{"compound": "ordered Hf0.25Ti2.75N4", "space_group": "Pm", "method": "DFT-PBEsol", "ΔEf [eV per atom]": -1.5}
{"compound": "GeSeO", "space_group": "P31", "method": "SevenNet-0 (machine-learned potential)", "ΔEf [eV per atom]": -0.8}
{"compound": "LaCuO3", "space_group": "P21/c", "method": "DFT-PBEsol", "ΔEf [eV per atom]": -2.0}
{"compound": "ZrCoZn4", "space_group": "Pmma", "method": "DFT-HSE06", "ΔEf [eV per atom]": -0.1}
{"compound": "ordered Zn0.4Cd0.2Hg0.4Se0.4Te0.6", "space_group": "Cm", "method": "AM05", "remark": "doubtful: it includes the strain energy of another functional's geometry", "ΔEf [eV per atom]": -0.3}
{"compound": "ordered In0.5Ga0.5Se", "space_group": "Imm2", "method": "SevenNet-l3i5+D3(BJ) (machine-learned potential)", "ΔEf [eV per atom]": -0.5}
{"compound": "Cs2Ca2PAs", "space_group": "P4mm", "method": "DFT-HSE06", "ΔEf [eV per atom]": -0.9}
{"compound": "Mn2Fe3Ni2", "space_group": "C2/m", "method": "PET-OMat-S (machine-learned potential)", "remark": "not the ground state", "ΔEf [eV per atom]": 0.0}
{"compound": "Y4Ag", "space_group": "I4/mmm", "method": "OFR2", "remark": "doubtful: it includes the strain energy of another functional's geometry", "ΔEf [eV per atom]": -0.1}
{"compound": "CaMg2ZnN", "space_group": "P4/mmm", "method": "DFT-PBEsol", "ΔEf [eV per atom]": -0.4}
{"compound": "NbMoC2", "space_group": "P-62m", "method": "SevenNet-l3i5 (machine-learned potential)", "ΔEf [eV per atom]": -0.1}
{"compound": "YbMn2Ge2", "space_group": "I4/mmm", "method": "DFT-PBEsol", "ΔEf [eV per atom]": -0.4}
{"compound": "Hf10Ga6N", "space_group": "P-31m", "method": "DFT-r2SCAN", "ΔEf [eV per atom]": -0.7}
{"compound": "TaVCo", "space_group": "Ima2", "method": "WC", "remark": "doubtful: it includes the strain energy of another functional's geometry", "ΔEf [eV per atom]": -0.2}
{"compound": "Nb4MnRuIr6", "space_group": "C2/m", "method": "DFT-r2SCAN", "ΔEf [eV per atom]": -0.6}
{"compound": "ordered Mg0.2Cd0.8O", "space_group": "I4/m", "method": "DFT-PBEsol", "ΔEf [eV per atom]": -1.4}
{"compound": "Sr2Ag3ZnAl4", "space_group": "P-4m2", "method": "r2SCAN-L", "remark": "doubtful: it includes the strain energy of another functional's geometry", "ΔEf [eV per atom]": -0.2}
{"compound": "Na10LiCuAs4", "space_group": "P2/m", "method": "DFT-PBEsol", "ΔEf [eV per atom]": -0.4}
{"compound": "wolframite-type ScNbO4", "method": "DFT-HSE06", "ΔEf [eV per atom]": -3.2}
{"compound": "YFe2O6", "space_group": "P-31m", "method": "DFT-r2SCAN", "ΔEf [eV per atom]": -2.1}
{"compound": "Mg4PtCu", "space_group": "I422", "method": "r2SCAN+D3(BJ)-ATM", "ΔEf [eV per atom]": -0.4}
{"compound": "wolframite-type GaNbO4", "method": "WC", "remark": "doubtful: it includes the strain energy of another functional's geometry", "ΔEf [eV per atom]": -2.4}
{"compound": "LaNbO4", "space_group": "I41/a", "method": "DFT-HSE06", "ΔEf [eV per atom]": -3.3}
{"compound": "MgZn5STe3Se2", "space_group": "Pm", "method": "DFT-r2SCAN", "ΔEf [eV per atom]": -0.8}